{"compound": "WC-type NbN", "space_group": "P-6m2, #187", "system": "neutral Nb vacancy (VNb), 36-atom host supercell, Nb-rich regime", "method": "MACE-MPA-0 (machine-learned potential)", "E_f [eV]": 2.47}